We ran r2SCAN+rVV10 on Be2 Cd5 Mg17 Te23 (space group No. 38) and found that its mass density is 4.21 g/cc and its cohesive energy (E_coh) is 3.01 eV per atom. We ran r2SCAN on Al7 Au24 K1 La16 (space group No. 8) and found that its mass density is 10.15 g/cc, its cohesive energy (E_coh) is 4.38 eV per atom and its Fermi-level density of states is 0.611 per eV per atom. When CuMgScS3 (space group R3m) is calculated with HSE06, the theoretical bandgap energy is 1.43 eV. When the (001) surface of NiIrAs2Se2 (space group P21) (no spin) is calculated with r2SCAN, the WF is 5.04 eV.